1. BaAl₂Fe₂O₇ (space group P6₃/m, no. 176), at 4.5 GPa: DFT-HSE06 shear modulus (Hill average) 76.78 GPa, Young's modulus (Hill average) 200.4 GPa, elastic constant C11 269.3 GPa, elastic constant C12 134.9 GPa, elastic constant C13 102.8 GPa, elastic constant C33 324.7 GPa